First-principles data

## Al1 B1 N2 (No. 160)
DFT-PBEsol results
remark: doubtful
hole mass (harmonic mean over directions): 0.833 m_e

## C2 Si1 Zr1 (No. 160), uniaxially strained by +0.75% along [0001]
DFT-PBE results
hole mass (harmonic mean over directions): 0.761 m_e

## rock-salt lithium chloride, P = 6 GPa
DFT-r2SCAN results
hole mass (harmonic mean over directions): 1.158 m_e

## S1 Te1 Zn2 (No. 115), (001) plane strained biaxially by +3.6%, remaining dimensions unchanged
optB86b-vdW results
hole mass (harmonic mean over directions): 0.216 m_e

## TiSiC2 (R3m)
DFT-PBE results
hole mass (harmonic mean over directions): 1.408 m_e

## hexagonal sodium antimonide
DFT-PBE results
hole mass (harmonic mean over directions): 0.173 m_e

## B1 barium selenide
SCAN results
hole mass (harmonic mean over directions): 0.483 m_e

## CdTe (cadmium telluride), ε_biax = +0.5% in the (001) plane
DFT (LDA) results
hole mass (harmonic mean over directions): 0.126 m_e
energy relative to the unstrained cell: 0.189 meV/atom
mean in-plane stress, positive in tension: 0.222 GPa
lab value: unstrained CdTe (zincblende, F-43m): hole mass = 0.66 m_e (77 K)

## Cu1 Li2 Sb1 (No. 216), uniaxially strained by -2% along [111]
DFT-PBEsol results
hole mass (harmonic mean over directions): 0.152 m_e
energy relative to the unstrained cell: 3.093 meV/atom
uniaxial stress, positive in tension: -3.109 GPa

## GaAs (gallium arsenide), P = 2 GPa
DFT-PBE results
hole mass (harmonic mean over directions): 0.058 m_e
lab value: GaAs (F-43m) at ambient pressure: hole mass = 0.48 m_e (density-of-states)

## K2AgBiCl6 (Fm-3m)
DFT-r2SCAN results
hole mass (harmonic mean over directions): 0.413 m_e

## zinc-blende SiGe (No. 216), ε_biax = -1.5% in the (001) plane
DFT-PBE results
hole mass (harmonic mean over directions): 0.137 m_e
energy relative to the unstrained cell: 4.641 meV/atom
mean in-plane stress, positive in tension: -2.263 GPa

## HgF2 (Fm-3m), at 3 GPa
DFT-r2SCAN results
hole mass (harmonic mean over directions): 2.413 m_e

## cubic CsSrCl3 (Pm-3m)
PBEsol+D3 results
hole mass (harmonic mean over directions): 1.966 m_e

## MgTe (F-43m)
DFT-PBE results
hole mass (harmonic mean over directions): 0.417 m_e

## Hg3PbF8 (Pm-3m)
DFT-PBEsol results
hole mass (harmonic mean over directions): 2.482 m_e
shear modulus (Hill average): 15.92 GPa
Young's modulus (Hill average): 45.27 GPa
highest zone-centre vibration of the computed cell: 350.2 cm⁻¹
longitudinal speed of sound in a polycrystal: 3.614 km/s